- Ga-doped wurtzite Al0.75Sc0.25N with Ga on 8.33% of cation sites, stress-free, single Al32Sc12Ga4N48 special quasirandom structure, collective polarization reversal through the hexagonal-BN-like intermediate: DFT-LDA half of the polarisation reversal 2P_s along the c-axis 118.4 μC/cm2